First-principles data

optB88-vdW//r²SCAN+rVV10 predicts that the reaction O-[C6H15Si]* + MoCl5 → O-MoCl4* + [C6H15Si]Cl at a full inhibitor layer of butyl(dimethylamino)dimethylsilane (bound by SiMe2(nBu)(NMe2) + H* → SiC6H15* + C2H7N; 2.1 per nm²) on amorphous SiO2 with 4.1 OH per 100 Å² of surface (1.45 nm² of surface per supercell) (remark: not checked against measurements; an unconfirmed saddle; one patch of a glass that a learned potential made; the slab has a lower form) has a transition-state level, with the zero of energy at the separated reactants of 1.47 eV and an activation barrier from the adsorbed state of 2.35 eV.